Computed values

| Crystal | Case | Theory | Remark | Transition-state Ru–N bond length for the bond being broken [Å] | ν‡ (magnitude of the imaginary frequency, fixed slab) [cm-1] | net Bader charge of the adsorbate at the transition state [e] | ΔE_ZPE‡ for the forward reaction [eV] |
|---|---|---|---|---|---|---|---|
| reaction Ru(Me-amd)2(CO)2* → Ru(Me-amd)(CO)2* + Me-amd* on Ru(10-15) precovered with 5.9 NH per nm² | 1.69 nm² cell, Me-amd: N,N'-dimethylacetamidinate | rev-vdW-DF2 | the layer rearranges into a higher form than its reference, and a lower one may exist; the search may have missed a lower arrangement of the layer | 2.63 | 78 | -1.05 | 0.04 |